| Formula | Case | Functional | Remark | Result |
|---|---|---|---|---|
| amorphous Ga-Zn oxide (Ga:Zn = 5:1) | O atom (bonded to 3 Ga; 2.40 Å from the defect) at an O vacancy holding one H (charge -1; as H on metal; the missing O was bonded to 3 Ga; nearest metals Ga at 1.6 Å, Ga at 1.7 Å, Ga at 2.1 Å, Ga at 3.2 Å and Ga at 3.6 Å) | LAK on r²SCAN geometries | such values missed their lab check; a learned potential made the glass; metals trap two of the electrons | quadrupole coupling C_Q of ¹⁷O 5.66 MHz |
| amorphous oxide of In and Ga in the atomic ratio 3:1 | O atom (bonded to 3 In; 3.90 Å from the defect) at interstitial H (charge -1; as a hydroxyl; nearest metals Ga at 2.3 Å, In at 2.7 Å, In at 2.8 Å, In at 2.9 Å and In at 3.1 Å) | r2SCAN meta-GGA | such values missed their lab check; a learned potential made the glass; metals trap two of the electrons, and in HSE06 such forms are almost never as stable as charge +1; includes a lasting rearrangement of the glass | quadrupole coupling C_Q of ¹⁷O -3.34 MHz; field-gradient asymmetry η 0.86 |
| In-Ga-Zn oxide (amorphous, 10:1:1 metal atomic ratio) | O atom (bonded to 4 In; 3.51 Å from the defect) at an O vacancy with one H 2.3 Å away (charge -1; as H on metal; the missing O was bonded to 3 In; the metals nearest to the vacant site are In at 1.5 Å, In at 1.9 Å, In at 2.3 Å, In at 3.1 Å and In at 3.5 Å) | HSE06 on r²SCAN geometries | such values missed their lab check; a learned potential made the glass; it may ionize in a larger cell; metals trap two of the electrons, and in HSE06 such forms are almost never as stable as charge +1 | quadrupole coupling C_Q of ¹⁷O 3.34 MHz |
| In-Ga-Zn oxide (amorphous, 1:3:6 metal atomic ratio) | O atom (bonded to 1 In and 2 Ga at 1.83 to 2.10 Å), pristine, quenched model 5 | r²SCAN with semicore states | such values missed their lab check; a learned potential made the glass | quadrupole coupling C_Q of ¹⁷O 5.11 MHz |
| amorphous Ga-Zn oxide (Ga:Zn = 1:2) | O atom (bonded to 4 Zn; to 3 Zn without the defect; 3.28 Å from the defect) at interstitial H (charge +1; as a hydroxyl; nearest metals Ga at 2.5 Å, Zn at 2.5 Å, Zn at 2.8 Å, Ga at 3.0 Å and Zn at 3.3 Å) | LAK on r²SCAN geometries | such values missed their lab check; a learned potential made the glass; includes a lasting rearrangement of the glass | quadrupole coupling C_Q of ¹⁷O 2.13 MHz |
| In-Ga-Zn oxide (amorphous, 2:3:1 metal atomic ratio) | O atom (bonded to 2 In and 1 Ga; 2.97 Å from the defect) at an O vacancy holding one H (charge -1; as H on metal; the missing O was bonded to 2 In and 2 Ga; nearest metals Ga at 1.8 Å, In at 2.4 Å, Ga at 2.5 Å, In at 3.1 Å and In at 3.3 Å) | r2SCAN meta-GGA | such values missed their lab check; a learned potential made the glass; it may ionize in a larger cell; metals trap two of the electrons, and in HSE06 such forms are almost never as stable as charge +1 | quadrupole coupling C_Q of ¹⁷O 4.02 MHz; field-gradient asymmetry η 0.76 |
| amorphous oxide of In and Zn in the atomic ratio 1:1 | O atom (bonded to 4 In at 2.09 to 2.33 Å), pristine, quenched model 7 | LAK on r²SCAN geometries | such values missed their lab check; a learned potential made the glass | quadrupole coupling C_Q of ¹⁷O -1.51 MHz |
| amorphous Ga-Zn oxide (Ga:Zn = 1:1) | O atom (bonded to 1 Ga and 2 Zn; 3.50 Å from the defect) at an O vacancy (charge +2; the missing O was bonded to 1 Ga and 3 Zn; nearest metals Ga at 2.1 Å, Zn at 2.2 Å, Zn at 2.3 Å, Zn at 2.4 Å and Zn at 3.7 Å) | LAK on r²SCAN geometries | such values missed their lab check; a learned potential made the glass | quadrupole coupling C_Q of ¹⁷O 5.02 MHz |
| amorphous oxide of In and Ga in the atomic ratio 2:1 | O atom (bonded to 1 In and 2 Ga; 3.93 Å from the defect) at an O vacancy holding two H (charge +2; as one H on metal and a hydroxyl; the missing O was bonded to 2 In and 1 Ga; nearest metals Ga at 1.9 Å, In at 2.2 Å, In at 2.2 Å, In at 3.4 Å and In at 3.7 Å) | LAK on r²SCAN geometries | such values missed their lab check; a learned potential made the glass | quadrupole coupling C_Q of ¹⁷O 5.81 MHz |
| In-Ga-Zn oxide (amorphous, 1:2:1 metal atomic ratio) | O atom (bonded to 2 In and 1 Ga; 2.40 Å from the defect) at an O vacancy with one H 3.9 Å away (charge -1; as H on metal; the missing O was bonded to 1 In, 2 Ga and 1 Zn; the metals nearest to the vacant site are Ga at 1.8 Å, In at 2.0 Å, In at 2.2 Å, Zn at 2.5 Å and In at 3.2 Å) | LAK on r²SCAN geometries | such values missed their lab check; a learned potential made the glass; the structure isn't a minimum in HSE06; metals trap two of the electrons, and in HSE06 such forms are almost never as stable as charge +1 | quadrupole coupling C_Q of ¹⁷O 3.38 MHz |
| amorphous In-Zn oxide (In:Zn = 1:3) | O atom (bonded to 2 In and 2 Zn; 3.67 Å from the defect) at interstitial H (charge -1; as H on metal; nearest metals Zn at 1.6 Å, Zn at 1.7 Å, Zn at 2.7 Å, In at 2.9 Å and Zn at 3.2 Å) | r2SCAN meta-GGA | such values missed their lab check; a learned potential made the glass; usually not the lowest form at this charge; includes a lasting rearrangement of the glass | quadrupole coupling C_Q of ¹⁷O 1.55 MHz; field-gradient asymmetry η 0.22 |
| amorphous Ga-Zn oxide (Ga:Zn = 2:1) | O atom (bonded to 3 Ga; 2.72 Å from the defect) at interstitial H (charge -1; as H on metal; nearest metals Ga at 1.6 Å, Zn at 1.8 Å, Zn at 3.0 Å, Ga at 3.4 Å and Ga at 3.4 Å) | r2SCAN meta-GGA | such values missed their lab check; a learned potential made the glass; usually not the lowest form at this charge | quadrupole coupling C_Q of ¹⁷O 5.78 MHz; field-gradient asymmetry η 0.44 |
| In-Ga-Zn oxide (amorphous, 1:4:1 metal atomic ratio) | O atom (bonded to 3 Ga; 3.14 Å from the defect) at an O vacancy (charge +2; the missing O was bonded to 2 Ga and 1 Zn; nearest metals Zn at 2.0 Å, Ga at 2.3 Å, Ga at 2.6 Å, In at 3.0 Å and Ga at 3.7 Å) | LAK on r²SCAN geometries | such values missed their lab check; a learned potential made the glass; includes a lasting rearrangement of the glass | quadrupole coupling C_Q of ¹⁷O 4.58 MHz |
| amorphous oxide of In and Zn in the atomic ratio 2:1 | O atom (bonded to 3 In; 2.56 Å from the defect) at an O vacancy holding one H (charge +1; as H on metal; the missing O was bonded to 4 In and 1 Zn; nearest metals Zn at 2.1 Å, In at 2.3 Å, In at 2.3 Å, In at 2.5 Å and In at 2.7 Å) | r2SCAN meta-GGA | such values missed their lab check; a learned potential made the glass | quadrupole coupling C_Q of ¹⁷O 5.39 MHz; field-gradient asymmetry η 0.25 |
| amorphous oxide of In and Ga in the atomic ratio 1:5 | O atom (bonded to 3 Ga at 1.84 to 1.89 Å) (the 2nd highest in coupling of 3 such), pristine, quenched model 6 | r²SCAN with semicore states | such values missed their lab check; a learned potential made the glass | quadrupole coupling C_Q of ¹⁷O 5.31 MHz |
| amorphous In-Ga-Zn oxide (In:Ga:Zn = 2:1:3) | O atom (bonded to 3 In and 1 Zn at 1.87 to 2.23 Å), defect-free, quenched sample 5 | r²SCAN with semicore states | such values missed their lab check; a learned potential made the glass | quadrupole coupling C_Q of ¹⁷O 2.33 MHz |
| amorphous oxide of In and Ga in the atomic ratio 1:2 | O atom (bonded to 3 Ga; 3.28 Å from the defect) at an O vacancy with one H 3.4 Å away (charge +1; as H on metal; the missing O was bonded to 1 In and 3 Ga; the metals nearest to the vacant site are Ga at 1.8 Å, Ga at 2.0 Å, Ga at 2.2 Å, In at 2.7 Å and Ga at 3.3 Å) | r2SCAN meta-GGA | such values missed their lab check; a learned potential made the glass | quadrupole coupling C_Q of ¹⁷O 5.27 MHz; field-gradient asymmetry η 0.09 |
| In-Ga-Zn oxide (amorphous, 3:2:1 metal atomic ratio) | O atom (bonded to 2 In and 1 Ga; 3.00 Å from the defect) at an O vacancy holding one H (charge +1; as H on metal; the missing O was bonded to 3 In and 1 Ga; nearest metals In at 2.1 Å, In at 2.3 Å, In at 2.3 Å, Ga at 2.4 Å and Ga at 3.7 Å) | r2SCAN meta-GGA | such values missed their lab check; a learned potential made the glass | quadrupole coupling C_Q of ¹⁷O 5.13 MHz; field-gradient asymmetry η 0.49 |
| non-crystalline Ga2O3 | O atom (bonded to 3 Ga; 3.19 Å from the defect) at interstitial H (charge +1; as a hydroxyl; nearest metals Ga at 2.4 Å, Ga at 2.5 Å, Ga at 2.7 Å, Ga at 3.0 Å and Ga at 3.5 Å) | r2SCAN meta-GGA | such values missed their lab check; a learned potential made the glass; includes a lasting rearrangement of the glass | quadrupole coupling C_Q of ¹⁷O 5.82 MHz; field-gradient asymmetry η 0.39 |
| amorphous In-Zn oxide (In:Zn = 5:1) | O atom (bonded to 4 In; 2.98 Å from the defect) at an O vacancy (charge 0; the missing O was bonded to 3 In; nearest metals In at 1.8 Å, In at 1.9 Å, In at 2.4 Å, Zn at 3.0 Å and In at 3.8 Å) | r2SCAN meta-GGA | such values missed their lab check; a learned potential made the glass | quadrupole coupling C_Q of ¹⁷O 2.42 MHz; field-gradient asymmetry η 0.57 |
| In-Ga-Zn oxide (amorphous, 3:1:1 metal atomic ratio) | O atom (bonded to 1 In and 2 Zn; 2.60 Å from the defect) at an O vacancy holding one H (charge +1; as H on metal; the missing O was bonded to 3 In and 1 Zn; nearest metals In at 2.1 Å, In at 2.2 Å, Zn at 2.2 Å, In at 2.4 Å and Ga at 2.9 Å) | HSE06 on r²SCAN geometries | such values missed their lab check; a learned potential made the glass | quadrupole coupling C_Q of ¹⁷O 5.42 MHz |
| amorphous In-Ga-Zn oxide (In:Ga:Zn = 5:1:3) | O atom (bonded to 2 In and 2 Zn; to 2 In and 1 Zn without the defect; 2.51 Å from the defect) at an O vacancy holding two H (charge 0; as two H on metals; the missing O was bonded to 2 In and 2 Zn; nearest metals In at 2.1 Å, Zn at 2.3 Å, In at 2.4 Å, Zn at 2.6 Å and Zn at 3.7 Å) | r2SCAN meta-GGA | such values missed their lab check; a learned potential made the glass | quadrupole coupling C_Q of ¹⁷O 2.43 MHz; field-gradient asymmetry η 0.57 |
| a-InGaZnO4 (cooling rate 3 K/ps) | O atom (bonded to 2 In and 2 Ga; 3.13 Å from the defect) at interstitial H (charge -1; as H on metal; nearest metals Ga at 1.8 Å, In at 1.9 Å, Ga at 2.6 Å, In at 2.8 Å and Zn at 3.5 Å) | HSE06 on r²SCAN geometries | such values missed their lab check; a learned potential made the glass; usually not the lowest form at this charge; includes a lasting rearrangement of the glass | quadrupole coupling C_Q of ¹⁷O -2.12 MHz |
| amorphous In-Zn oxide (In:Zn = 1:5) | O atom (bonded to 4 Zn; 3.14 Å from the defect) at interstitial H (charge +1; as a hydroxyl; nearest metals Zn at 2.3 Å, Zn at 2.3 Å, Zn at 2.6 Å, Zn at 2.6 Å and Zn at 2.7 Å) | HSE06 on r²SCAN geometries | such values missed their lab check; a learned potential made the glass | quadrupole coupling C_Q of ¹⁷O 3.26 MHz |